Simulation summary

With LAK on r2SCAN geometries, we obtain for an O atom (bonded to 1 In and 3 Zn; 3.78 Å from the defect) at interstitial H (charge +1; as a hydroxyl; nearest metals Zn at 2.3 Å, Zn at 2.4 Å, Zn at 2.5 Å, Zn at 2.6 Å and Zn at 3.1 Å) in amorphous indium-zinc oxide (1:5 In:Zn) (remark: such values missed their lab check; a learned potential made the glass) a quadrupole coupling C_Q of ¹⁷O of 1.55 MHz.
With r2SCAN, we obtain for an O atom (bonded to 2 Ga and 1 Zn; 3.76 Å from the defect) at interstitial H (charge -1; as a hydroxyl; nearest metals Zn at 2.4 Å, Ga at 2.4 Å, Ga at 2.4 Å, Zn at 2.5 Å and Ga at 2.6 Å) in amorphous gallium-zinc oxide (2:1 Ga:Zn) (remark: such values missed their lab check; a learned potential made the glass; metals trap two of the electrons; includes a lasting rearrangement of the glass) a quadrupole coupling C_Q of ¹⁷O of 5.00 MHz and a field-gradient asymmetry η of 0.79.
Calculations on an O atom (bonded to 3 Ga at 1.88 to 1.92 Å) in amorphous Ga-Zn oxide (Ga:Zn = 5:1) (defect-free, quenched sample 6) with r2SCAN (remark: such values missed their lab check; a learned potential made the glass) yield a quadrupole coupling C_Q of ¹⁷O of 6.51 MHz and a field-gradient asymmetry η of 0.22.
Calculations on an O atom (bonded to 1 In, 1 Ga and 2 Zn; 3.60 Å from the defect) at an O vacancy holding one H (charge +1; as H on metal; the missing O was bonded to 1 In, 2 Ga and 1 Zn; nearest metals Ga at 1.9 Å, In at 2.4 Å, Zn at 2.5 Å, Ga at 2.6 Å and Ga at 3.5 Å) in amorphous In-Ga-Zn-O (In:Ga:Zn = 3:2:1) with r2SCAN (remark: such values missed their lab check; a learned potential made the glass) yield a quadrupole coupling C_Q of ¹⁷O of 1.98 MHz and a field-gradient asymmetry η of 0.81.
Calculations on an O atom (neighbours Zn at 2.00 Å (which has 4 O), Zn at 2.08 Å (6 O), In at 2.11 Å (5 O), In at 2.16 Å (5 O); 2.46 Å from the defect) at an O vacancy (charge +2; the missing O was bonded to 2 In and 1 Zn; nearest metals In at 2.3 Å, Zn at 2.6 Å, Zn at 2.8 Å, In at 2.9 Å and Zn at 3.2 Å) in amorphous In-Ga-Zn-O (In:Ga:Zn = 2:1:2) with r2SCAN (remark: such values missed their lab check; a learned potential made the glass) yield a quadrupole coupling C_Q of ¹⁷O of 2.28 MHz and a field-gradient asymmetry η of 0.76.
Calculations on an O atom (bonded to 2 In and 1 Zn; to 3 In and 1 Zn without the defect; 2.78 Å from the defect) at an O vacancy (charge +2; the missing O was bonded to 1 In and 3 Zn; nearest metals Zn at 1.8 Å, Zn at 2.0 Å, In at 2.7 Å, Zn at 2.7 Å and In at 3.3 Å) in amorphous indium-zinc oxide (2:1 In:Zn) with LAK on r2SCAN geometries (remark: such values missed their lab check; a learned potential made the glass) yield a quadrupole coupling C_Q of ¹⁷O of -2.36 MHz.
With r2SCAN, we obtain for an O atom (bonded to 1 In, 1 Ga and 1 Zn; 2.20 Å from the defect) at interstitial H (charge +1; as a hydroxyl; nearest metals Ga at 2.5 Å, Ga at 2.5 Å, Zn at 2.9 Å, In at 3.0 Å and In at 4.0 Å) in amorphous In-Ga-Zn-O (In:Ga:Zn = 1:2:1) (remark: such values missed their lab check; a learned potential made the glass; includes a lasting rearrangement of the glass) a quadrupole coupling C_Q of ¹⁷O of 4.53 MHz and a field-gradient asymmetry η of 0.29.
With HSE06 on r2SCAN geometries, we obtain for an O atom (bonded to 1 Ga and 2 Zn; 3.43 Å from the defect) at interstitial H (charge -1; as H on metal; nearest metals Zn at 1.7 Å, Ga at 1.8 Å, Ga at 2.7 Å, Zn at 2.8 Å and Zn at 3.0 Å) in amorphous Ga-Zn oxide (Ga:Zn = 1:2) (remark: such values missed their lab check; a learned potential made the glass; usually not the lowest form at this charge; includes a lasting rearrangement of the glass; the sign means little, as η is near 1) a quadrupole coupling C_Q of ¹⁷O of 2.94 MHz.
With r2SCAN, we obtain for an O atom (bonded to 2 Ga and 1 Zn; 2.64 Å from the defect) at an O vacancy with one H 3.8 Å away (charge -1; as H on metal; the missing O was bonded to 3 Ga; the metals nearest to the vacant site are Ga at 1.4 Å, In at 2.1 Å, Zn at 2.4 Å, Ga at 3.3 Å and Ga at 3.4 Å) in amorphous In-Ga-Zn-O (In:Ga:Zn = 1:3:2) (remark: such values missed their lab check; a learned potential made the glass; metals trap two of the electrons, and in HSE06 such forms are almost never as stable as charge +1) a quadrupole coupling C_Q of ¹⁷O of 4.74 MHz and a field-gradient asymmetry η of 0.30.
Calculations on an O atom (neighbours Zn at 1.95 Å (which has 4 O), In at 2.06 Å (5 O), In at 2.13 Å (4 O); 2.65 Å from the defect) at an O vacancy holding two H (charge 0; as two H on metals; the missing O was bonded to 2 In and 2 Zn; nearest metals Zn at 1.9 Å, In at 2.4 Å, Zn at 2.6 Å, In at 2.8 Å and Zn at 3.0 Å) in amorphous In-Zn oxide (In:Zn = 1:2) with r2SCAN (remark: such values missed their lab check; a learned potential made the glass; the sign means little, as η is near 1) yield a quadrupole coupling C_Q of ¹⁷O of 3.60 MHz and a field-gradient asymmetry η of 0.92.
Calculations on an O atom (bonded to 2 In and 2 Zn; 2.62 Å from the defect) at an O vacancy holding one H (charge -1; as H on metal; the missing O was bonded to 2 In and 2 Zn; nearest metals In at 1.7 Å, Zn at 1.9 Å, In at 2.1 Å, Zn at 2.4 Å and Ga at 3.4 Å) in a-InGaZnO4 (cooling rate 3 K/ps) with r2SCAN (remark: such values missed their lab check; a learned potential made the glass; it may ionize in a larger cell; metals trap two of the electrons, and in HSE06 such forms are almost never as stable as charge +1) yield a quadrupole coupling C_Q of ¹⁷O of 2.37 MHz and a field-gradient asymmetry η of 0.71.
With LAK on r2SCAN geometries, we obtain for an O atom (bonded to 2 In and 2 Ga; 3.88 Å from the defect) at interstitial H (charge +1; as a hydroxyl; nearest metals Ga at 2.3 Å, Ga at 2.6 Å, Ga at 2.8 Å, Ga at 2.8 Å and Ga at 2.8 Å) in amorphous indium-gallium oxide (1:5 In:Ga) (remark: such values missed their lab check; a learned potential made the glass) a quadrupole coupling C_Q of ¹⁷O of 2.50 MHz.
Calculations on an O atom (bonded to 3 In; 2.71 Å from the defect) at an O vacancy (charge 0; the missing O was bonded to 4 In; nearest metals In at 1.7 Å, In at 2.2 Å, In at 2.4 Å, In at 2.8 Å and In at 3.3 Å) in amorphous indium-gallium oxide (3:1 In:Ga) with r2SCAN (remark: such values missed their lab check; a learned potential made the glass; it may ionize in a larger cell) yield a quadrupole coupling C_Q of ¹⁷O of 4.83 MHz and a field-gradient asymmetry η of 0.10.
With r2SCAN, we obtain for an O atom (bonded to 1 In and 2 Ga; 3.15 Å from the defect) at an O vacancy holding one H (charge -1; as H on metal; the missing O was bonded to 1 In and 2 Ga; nearest metals Ga at 1.6 Å, Ga at 1.6 Å, In at 2.3 Å, In at 3.4 Å and Ga at 3.6 Å) in amorphous In-Ga oxide (In:Ga = 1:1) (remark: such values missed their lab check; a learned potential made the glass; metals trap two of the electrons, and in HSE06 such forms are almost never as stable as charge +1) a quadrupole coupling C_Q of ¹⁷O of 4.98 MHz and a field-gradient asymmetry η of 0.22.
Calculations on an O atom (bonded to 1 Ga and 3 Zn; 3.20 Å from the defect) at interstitial H (charge -1; as a hydroxyl; nearest metals Zn at 2.5 Å, Zn at 2.6 Å, Zn at 2.7 Å, Zn at 2.8 Å and Zn at 2.9 Å) in amorphous gallium-zinc oxide (1:5 Ga:Zn) with r2SCAN (remark: such values missed their lab check; a learned potential made the glass; metals trap two of the electrons, and in HSE06 such forms are almost never as stable as charge +1; includes a lasting rearrangement of the glass) yield a quadrupole coupling C_Q of ¹⁷O of -3.36 MHz and a field-gradient asymmetry η of 0.67.
With LAK on r2SCAN geometries, we obtain for an O atom (bonded to 1 In and 2 Ga; 2.85 Å from the defect) at an O vacancy (charge +2; the missing O was bonded to 1 In, 1 Ga and 1 Zn; nearest metals Zn at 2.2 Å, In at 2.4 Å, Ga at 2.7 Å, Ga at 3.2 Å and Ga at 3.8 Å) in amorphous In-Ga-Zn-O (In:Ga:Zn = 1:4:1) (remark: such values missed their lab check; a learned potential made the glass) a quadrupole coupling C_Q of ¹⁷O of 5.81 MHz.
Calculations on an O atom (bonded to 2 Ga and 1 Zn at 1.79 to 1.95 Å) in amorphous In-Ga-Zn-O (In:Ga:Zn = 2:3:1) (defect-free, quenched sample 8) with r2SCAN (remark: such values missed their lab check; a learned potential made the glass) yield a quadrupole coupling C_Q of ¹⁷O of 4.92 MHz and a field-gradient asymmetry η of 0.62.
With r2SCAN, we obtain for an O atom (bonded to 2 Ga and 1 Zn; 2.92 Å from the defect) at an O vacancy with one H 2.5 Å away (charge -1; as H on metal; the missing O was bonded to 1 Ga and 2 Zn; the metals nearest to the vacant site are Ga at 1.6 Å, Zn at 1.7 Å, Zn at 2.2 Å, Ga at 2.9 Å and Ga at 3.3 Å) in amorphous gallium-zinc oxide (1:1 Ga:Zn) (remark: such values missed their lab check; a learned potential made the glass; metals trap two of the electrons; the sign means little, as η is near 1) a quadrupole coupling C_Q of ¹⁷O of 4.30 MHz and a field-gradient asymmetry η of 0.90.
With LAK on r2SCAN geometries, we obtain for an O atom (bonded to 4 In; 3.21 Å from the defect) at interstitial H (charge -1; as a hydroxyl; nearest metals In at 2.4 Å, In at 2.5 Å, In at 2.5 Å, In at 2.9 Å and Ga at 3.2 Å) in amorphous indium-gallium oxide (2:1 In:Ga) (remark: such values missed their lab check; a learned potential made the glass; it may ionize in a larger cell; metals trap two of the electrons, and in HSE06 such forms are almost never as stable as charge +1; includes a lasting rearrangement of the glass; the sign means little, as η is near 1) a quadrupole coupling C_Q of ¹⁷O of -2.08 MHz.
With HSE06 on r2SCAN geometries, we obtain for an O atom (bonded to 1 In and 2 Zn at 1.85 to 2.06 Å) in amorphous indium-zinc oxide (1:3 In:Zn) (defect-free, quenched sample 6) (remark: such values missed their lab check; a learned potential made the glass) a quadrupole coupling C_Q of ¹⁷O of 5.03 MHz.
Calculations on an O atom (bonded to 1 Ga and 3 Zn; 3.96 Å from the defect) at an O vacancy with one H 3.8 Å away (charge -1; as H on metal; the missing O was bonded to 1 In, 1 Ga and 2 Zn; the metals nearest to the vacant site are Zn at 1.6 Å, In at 1.6 Å, Zn at 2.1 Å, Zn at 2.4 Å and Ga at 2.9 Å) in amorphous In-Ga-Zn-O (In:Ga:Zn = 1:1:4) with HSE06 on r2SCAN geometries (remark: such values missed their lab check; a learned potential made the glass; it may ionize in a larger cell; metals trap two of the electrons, and in HSE06 such forms are almost never as stable as charge +1) yield a quadrupole coupling C_Q of ¹⁷O of -3.11 MHz.
With r2SCAN, we obtain for an O atom (bonded to 2 In and 1 Ga; 2.99 Å from the defect) at an O vacancy holding two H (charge 0; as two H on metals; the missing O was bonded to 2 In and 1 Ga; nearest metals Ga at 1.9 Å, Ga at 2.7 Å, In at 2.9 Å, Ga at 3.2 Å and In at 3.3 Å) in amorphous In-Ga oxide (In:Ga = 1:2) (remark: such values missed their lab check; a learned potential made the glass) a quadrupole coupling C_Q of ¹⁷O of 5.43 MHz and a field-gradient asymmetry η of 0.19.
With LAK on r2SCAN geometries, we obtain for an O atom (bonded to 4 In; 3.11 Å from the defect) at an O vacancy (charge 0; the missing O was bonded to 3 In and 1 Zn; nearest metals Zn at 1.5 Å, In at 2.1 Å, In at 2.1 Å, In at 2.6 Å and In at 3.5 Å) in amorphous In-Ga-Zn oxide (In:Ga:Zn = 2:1:1) (remark: such values missed their lab check; a learned potential made the glass; it may ionize in a larger cell; the sign means little, as η is near 1) a quadrupole coupling C_Q of ¹⁷O of -2.23 MHz.
Calculations on an O atom (bonded to 3 Zn; to 1 In and 3 Zn without the defect; 3.08 Å from the defect) at an O vacancy with one H 3.4 Å away (charge -1; as H on metal; the missing O was bonded to 1 Ga and 3 Zn; the metals nearest to the vacant site are Zn at 1.5 Å, Ga at 1.6 Å, Zn at 2.8 Å, Zn at 3.3 Å and Zn at 3.4 Å) in amorphous In-Ga-Zn-O (In:Ga:Zn = 1:1:2) with HSE06 on r2SCAN geometries (remark: such values missed their lab check; a learned potential made the glass; metals trap two of the electrons, and in HSE06 such forms are almost never as stable as charge +1) yield a quadrupole coupling C_Q of ¹⁷O of 4.88 MHz.
Calculations on an O atom (bonded to 3 Zn; to 1 In and 3 Zn without the defect; 1.49 Å from the defect) at interstitial H (charge +1; as a hydroxyl; nearest metals In at 2.4 Å, Zn at 2.4 Å, Zn at 2.5 Å, Zn at 2.6 Å and Zn at 2.7 Å) in amorphous In-Ga-Zn-O (In:Ga:Zn = 2:1:3) with HSE06 on r2SCAN geometries (remark: such values missed their lab check; a learned potential made the glass) yield a quadrupole coupling C_Q of ¹⁷O of -3.24 MHz.
Calculations on an O atom (bonded to 1 In, 1 Ga and 2 Zn; to 1 In and 3 Zn without the defect; 3.43 Å from the defect) at an O vacancy (charge 0; the missing O was bonded to 4 Zn; nearest metals Zn at 1.6 Å, Zn at 1.6 Å, Zn at 1.7 Å, Zn at 2.1 Å and Ga at 3.5 Å) in amorphous In-Ga-Zn-O (In:Ga:Zn = 5:1:6) with HSE06 on r2SCAN geometries (remark: such values missed their lab check; a learned potential made the glass) yield a quadrupole coupling C_Q of ¹⁷O of 2.64 MHz.
Calculations on an O atom (bonded to 3 Ga; 2.09 Å from the defect) at an O vacancy (charge +2; the missing O was bonded to 3 Ga; nearest metals Ga at 1.4 Å, Ga at 2.0 Å, Ga at 2.3 Å, Ga at 2.7 Å and Ga at 3.3 Å) in amorphous form of Ga2O3 with r2SCAN (remark: such values missed their lab check; a learned potential made the glass) yield a quadrupole coupling C_Q of ¹⁷O of 5.76 MHz and a field-gradient asymmetry η of 0.64.
With r2SCAN, we obtain for an O atom (bonded to 4 In; 3.06 Å from the defect) at an O vacancy (charge 0; the missing O was bonded to 4 In; nearest metals In at 1.9 Å, In at 2.3 Å, In at 2.5 Å, In at 2.7 Å and Zn at 3.1 Å) in amorphous indium-zinc oxide (5:1 In:Zn) (remark: such values missed their lab check; a learned potential made the glass; it may ionize in a larger cell) a quadrupole coupling C_Q of ¹⁷O of 2.26 MHz and a field-gradient asymmetry η of 0.44.
Calculations on an O atom (bonded to 4 In; 3.69 Å from the defect) at interstitial H (charge +1; as a hydroxyl; nearest metals In at 2.6 Å, In at 2.7 Å, In at 2.8 Å, In at 2.9 Å and In at 2.9 Å) in amorphous form of In2O3 with HSE06 on r2SCAN geometries (remark: such values missed their lab check; a learned potential made the glass) yield a quadrupole coupling C_Q of ¹⁷O of -2.21 MHz.
With LAK on r2SCAN geometries, we obtain for an O atom (bonded to 3 In and 1 Zn; 3.40 Å from the defect) at an O vacancy (charge +2; the missing O was bonded to 2 In and 1 Ga; nearest metals Ga at 2.1 Å, In at 2.2 Å, In at 2.3 Å, In at 3.2 Å and Zn at 3.3 Å) in amorphous In-Ga-Zn-O (In:Ga:Zn = 3:1:1) (remark: such values missed their lab check; a learned potential made the glass; includes a lasting rearrangement of the glass) a quadrupole coupling C_Q of ¹⁷O of -3.05 MHz.